DFT results

According to r2SCAN+rVV10, the etch step (*N)2(*NH)SiF + CF4(g) → (*N)2SiF2 + *NH(CF3) (CF4 breaking the Si-N back bond (to *NH)) on F/NH-terminated β-Si3N4(0001) (6.0 F/nm², 6.0 NH/nm²) (simulation box with 1.50 nm² in-plane area) (remark: charges from the smooth valence density) has a total QTAIM charge of the gas-derived atoms with the reaction products adsorbed of -0.62 e.
According to r2SCAN+rVV10, the etch step SF4(g) → F (on 1 Ga) + SF3 (on 1 Sb) (SF4 breaking its S-F bond) on clean GaSb(110) surface (simulation box with 1.58 nm² in-plane area) (remark: charges from the smooth valence density) has a total QTAIM charge of the gas-derived atoms with the reaction products adsorbed of -0.50 e.
According to r2SCAN+rVV10, the reaction NH3 → NH2* + H* (dissociative adsorption) on monoclinic HfO2(-111), bare (simulation box cross-sectional area: 1.31 nm2) (remark: charges from the smooth valence density) has a Q_Bader (gas-derived atoms, transition state) of 0.04 e and a combined Bader charge of the gas-phase-derived atoms in the adsorbed product state of 0.06 e.
At the r2SCAN+rVV10 level, the etch step *GeF + HF(g) → *GeF-F + H (on 1 O) (HF splitting its H-F bond; once the site has reacted with 1 HF) on bare (110)-oriented rutile GeO2 surface (simulation box with 1.07 nm² in-plane area) (remark: other bonds change too; sensitive to the slab's thickness; charges from the smooth valence density) shows a combined Bader charge at the saddle point of the atoms originally in the gas phase of -0.04 e.